4H-SiC in P63mc, vacancy of Si next to interstitial F, 4H polytype, charge 0, spin 3/2, on the hexagonal site of Si, about Cs symmetry, nucleus: Si with 4 C at 1.84 to 1.89 Å, 1.84 Å from the atom with the most spin, mean of 5 alike by PBEsol on HSE06 geometries (remark: a state with opposed spins is lower; not HSE06's ground state) => Voronoi spin population of the atom 0.014 electrons
diamond cubic Si in Fd-3m, Sn on Si's site next to interstitial Fe, charge +1, spin 3/2, about C2v symmetry, nucleus: Fe with 9 Si at 2.42 to 2.79 Å and 1 Sn at 2.76 Å, part of the defect and with the most spin by HSE06 => Voronoi spin population of the atom 2.773 electrons, Ns↑ − Ns↓ in the atom's PAW sphere 0.017 electrons, p contribution to the site's PAW-sphere spin magnetisation 0.016 electrons, atomic d spin population ρd (PAW sphere) 2.705 electrons
orthorhombic disilicon dinitride oxide (Si2N2O) in Cmc21, N vacancy, charge -2, spin 1/2, about C1 symmetry, nucleus: Si with 1 O at 1.69 Å, 2 N at 1.77 to 1.80 Å and 1 Si at 2.37 Å, 2.37 Å from the atom with the most spin by HSE06 => Voronoi spin population of the atom 0.176 electrons, Ns↑ − Ns↓ in the atom's PAW sphere 0.008 electrons, p contribution to the site's PAW-sphere spin magnetisation 0.027 electrons, atomic d spin population ρd (PAW sphere) 0.015 electrons
sapphire (alumina), defect pair of a N-on-O substitution and a C-on-O substitution, charge 0, spin 1/2, about C1 symmetry, nucleus: Al with 5 O at 1.84 to 2.01 Å and 1 N at 1.92 Å, 2.81 Å from the atom with the most spin by PBEsol on HSE06 geometries => Voronoi spin population of the atom 0.020 electrons
beta-silicon nitride, defect pair of an O interstitial defect and a H interstitial defect, charge 0, spin 1/2, about C1 symmetry, nucleus: Si with 4 N at 1.72 to 1.76 Å, 2.82 Å from the atom with the most spin by HSE06 (remark: this charge is never the stable one) => Voronoi spin population of the atom 0.000 electrons, Ns↑ − Ns↓ in the atom's PAW sphere -0.001 electrons, p contribution to the site's PAW-sphere spin magnetisation -0.002 electrons, atomic d spin population ρd (PAW sphere) 0.002 electrons
baddeleyite-type hafnium oxide, O vacancy, charge -2, spin 1, on the O site with 4 Hf at a mean 2.20 Å, about C1 symmetry, nucleus: Hf with 6 O at 2.06 to 2.28 Å, 3.86 Å from the atom with the most spin by PBEsol on HSE06 geometries (remark: the ground state is unsure) => Voronoi spin population of the atom 0.150 electrons
α-quartz silica, defect pair of a F interstitial defect and an Al-on-Si substitution, charge -1, spin 1/2, about C1 symmetry, nucleus: F with 1 Si at 1.75 Å and 1 O at 1.99 Å, part of the defect, 1.99 Å from the atom with the most spin by HSE06 => Voronoi spin population of the atom 0.243 electrons, Ns↑ − Ns↓ in the atom's PAW sphere 0.004 electrons, p contribution to the site's PAW-sphere spin magnetisation 0.235 electrons
m-zirconia, H interstitial defect, charge 0, spin 1/2, about C1 symmetry, nucleus: Zr with 7 O at 2.08 to 2.26 Å, 3.24 Å from the atom with the most spin by HSE06 (remark: this charge is never the stable one) => Voronoi spin population of the atom 0.149 electrons, Ns↑ − Ns↓ in the atom's PAW sphere 0.008 electrons, p contribution to the site's PAW-sphere spin magnetisation 0.001 electrons, atomic d spin population ρd (PAW sphere) 0.103 electrons, Nf↑ − Nf↓ in the atom's PAW sphere 0.001 electrons
zinc-blende SiGe in F-43m, interstitial H next to interstitial O, an ordered alloy, charge 0, spin 1/2, about Cs symmetry, nucleus: Si with 4 Ge at 2.40 Å, 5.98 Å from the atom with the most spin by HSE06 (remark: this charge is never the stable one) => Voronoi spin population of the atom 0.026 electrons, Ns↑ − Ns↓ in the atom's PAW sphere 0.003 electrons, p contribution to the site's PAW-sphere spin magnetisation 0.008 electrons, atomic d spin population ρd (PAW sphere) 0.001 electrons